a-InGaZnO4 (low density, 5.24 g/cc), O atom (neighbours Ga at 1.91 Å (which has 4 O), Zn at 1.97 Å (4 O), Zn at 2.04 Å (4 O), In at 2.32 Å (4 O); 3.29 Å from the defect) at an O vacancy holding one H (charge 0; as H on metal; the missing O was bonded to 1 In, 1 Ga and 1 Zn; nearest metals Zn at 2.1 Å, Ga at 2.2 Å, In at 2.3 Å, Zn at 2.8 Å and In at 3.0 Å) by DFT-r2SCAN (remark: a learned potential made the glass; this form is never the stable one in HSE06) => N_s↑ − N_s↓ in the atom's PAW sphere 0.012 electrons, p component of the local spin magnetization in the PAW sphere 0.061 electrons
amorphous In-Ga-Zn-O (In:Ga:Zn = 2:1:2), In atom (neighbours O at 2.04, 2.07, 2.09, 2.13 and 2.39 Å; nearest metal Zn at 3.04 Å; 4.72 Å from the defect) at an O vacancy (charge +1; the missing O was bonded to 1 In and 2 Ga; nearest metals Ga at 1.6 Å, Ga at 2.0 Å, In at 2.5 Å, Zn at 3.4 Å and Zn at 3.5 Å) by DFT-r2SCAN (remark: a learned potential made the glass; the structure isn't a minimum in HSE06; it may ionize in a larger cell; this form is never the stable one in HSE06) => N_s↑ − N_s↓ in the atom's PAW sphere 0.001 electrons, p component of the local spin magnetization in the PAW sphere 0.000 electrons, d-orbital spin population in the atom's PAW sphere 0.000 electrons
amorphous In-Ga-Zn oxide (In:Ga:Zn = 3:2:1), O atom (neighbours Ga at 1.99 Å (which has 5 O), In at 2.08 Å (5 O), In at 2.13 Å (5 O), In at 2.63 Å (6 O); 2.96 Å from the defect) at an O vacancy (charge +1; the missing O was bonded to 1 In, 1 Ga and 1 Zn; nearest metals In at 2.2 Å, Ga at 2.5 Å, Zn at 2.6 Å, Zn at 2.7 Å and In at 3.4 Å) by HSE06 on r²SCAN geometries (remark: a learned potential made the glass; it may ionize in a larger cell; this form is never the stable one in HSE06) => N_s↑ − N_s↓ in the atom's PAW sphere 0.007 electrons, p component of the local spin magnetization in the PAW sphere 0.025 electrons
amorphous In-Ga-Zn-O (In:Ga:Zn = 1:1:2), Ga atom (neighbours O at 1.80, 1.81, 1.84 and 1.93 Å; nearest metal Zn at 3.07 Å; 4.36 Å from the defect) at an O vacancy (charge +1; the missing O was bonded to 2 Ga and 1 Zn; nearest metals Ga at 1.7 Å, Ga at 2.2 Å, Ga at 3.1 Å, Zn at 3.3 Å and Zn at 3.4 Å) by HSE06 on r²SCAN geometries (remark: a learned potential made the glass; this form is never the stable one in HSE06) => N_s↑ − N_s↓ in the atom's PAW sphere 0.005 electrons, p component of the local spin magnetization in the PAW sphere 0.005 electrons, d-orbital spin population in the atom's PAW sphere 0.002 electrons
amorphous Ga2O3, O atom (neighbours Ga at 1.82 Å (which has 4 O), Ga at 1.85 Å (3 O), Ga at 2.18 Å (5 O); 2.17 Å from the defect) at an O vacancy holding one H (charge 0; as H on metal; the missing O was bonded to 3 Ga; nearest metals Ga at 2.2 Å, Ga at 2.4 Å, Ga at 2.6 Å, Ga at 3.1 Å and Ga at 3.3 Å) by DFT-r2SCAN (remark: a learned potential made the glass; this form is never the stable one in HSE06) => N_s↑ − N_s↓ in the atom's PAW sphere 0.005 electrons, p component of the local spin magnetization in the PAW sphere 0.051 electrons
non-crystalline Ga-Zn oxide of metal composition Ga:Zn = 5:1, Ga atom (neighbours O at 1.80, 1.83 and 1.84 Å; nearest metal Ga at 2.51 Å; 4.83 Å from the defect) with the most spin in its sphere at an O vacancy holding one H (charge 0; as H on metal; the missing O was bonded to 3 Ga; nearest metals Ga at 1.7 Å, Ga at 1.8 Å, Ga at 2.4 Å, Ga at 3.4 Å and Ga at 3.7 Å) by LAK on r²SCAN geometries (remark: a learned potential made the glass; this form is never the stable one in HSE06) => N_s↑ − N_s↓ in the atom's PAW sphere 0.064 electrons, p component of the local spin magnetization in the PAW sphere 0.116 electrons, d-orbital spin population in the atom's PAW sphere 0.017 electrons
amorphous In-Ga-Zn-O (In:Ga:Zn = 1:4:1), O atom (neighbours Ga at 1.80 Å (which has 4 O), Ga at 1.83 Å (4 O), In at 2.32 Å (4 O); 2.3 Å from the defect) at an O vacancy (charge +1; the missing O was bonded to 1 In and 2 Ga; nearest metals In at 1.2 Å, Ga at 2.6 Å, Ga at 3.1 Å, Ga at 3.3 Å and Zn at 3.4 Å) by DFT-r2SCAN (remark: a learned potential made the glass; this form is never the stable one in HSE06) => N_s↑ − N_s↓ in the atom's PAW sphere 0.008 electrons, p component of the local spin magnetization in the PAW sphere 0.050 electrons
amorphous In-Ga-Zn oxide (In:Ga:Zn = 1:3:6), Ga atom (neighbours O at 1.83, 1.87, 1.91 and 1.97 Å; nearest metal Zn at 3.14 Å; 4.42 Å from the defect) at an O vacancy (charge +1; the missing O was bonded to 2 Ga and 1 Zn; nearest metals Ga at 1.7 Å, Ga at 1.7 Å, Zn at 2.0 Å, Zn at 3.1 Å and Zn at 3.5 Å) by HSE06 on r²SCAN geometries (remark: a learned potential made the glass; this form is never the stable one in HSE06) => N_s↑ − N_s↓ in the atom's PAW sphere 0.008 electrons, p component of the local spin magnetization in the PAW sphere 0.007 electrons, d-orbital spin population in the atom's PAW sphere 0.001 electrons
amorphous In-Ga-Zn-O (In:Ga:Zn = 1:3:2), In atom (neighbours O at 2.06, 2.07, 2.11 and 2.20 Å; nearest metal Zn at 3.11 Å; 2.26 Å from the defect) at an O vacancy (charge +1; the missing O was bonded to 2 In and 1 Ga; nearest metals In at 1.6 Å, In at 2.3 Å, Ga at 2.8 Å, Zn at 3.3 Å and Ga at 3.4 Å) by DFT-r2SCAN (remark: a learned potential made the glass; this form is never the stable one in HSE06) => N_s↑ − N_s↓ in the atom's PAW sphere 0.015 electrons, p component of the local spin magnetization in the PAW sphere 0.026 electrons, d-orbital spin population in the atom's PAW sphere 0.009 electrons
amorphous Ga-Zn oxide (Ga:Zn = 1:5), Ga atom (neighbours O at 1.80, 1.84, 1.87 and 1.90 Å; nearest metal Zn at 2.69 Å; 2.67 Å from the defect) at an O vacancy holding two H (charge +1; as two H on metals; the missing O was bonded to 2 Ga and 1 Zn; nearest metals Ga at 1.7 Å, Zn at 1.8 Å, Ga at 2.9 Å, Zn at 3.5 Å and Zn at 3.5 Å) by DFT-r2SCAN (remark: a learned potential made the glass; this form is never the stable one in HSE06) => N_s↑ − N_s↓ in the atom's PAW sphere -0.002 electrons, p component of the local spin magnetization in the PAW sphere -0.002 electrons, d-orbital spin population in the atom's PAW sphere 0.001 electrons
amorphous In-Ga-Zn oxide (In:Ga:Zn = 1:2:1), Ga atom (neighbours O at 1.80, 1.86 and 1.92 Å; nearest metal Ga at 2.78 Å; 2.54 Å from the defect) with the most spin in its sphere at an O vacancy holding one H (charge 0; as H on metal; the missing O was bonded to 1 In, 1 Ga and 1 Zn; nearest metals In at 2.0 Å, Zn at 2.1 Å, Ga at 2.5 Å, Ga at 3.2 Å and Zn at 3.5 Å) by HSE06 on r²SCAN geometries (remark: a learned potential made the glass; this form is never the stable one in HSE06) => N_s↑ − N_s↓ in the atom's PAW sphere 0.071 electrons, p component of the local spin magnetization in the PAW sphere 0.103 electrons, d-orbital spin population in the atom's PAW sphere 0.018 electrons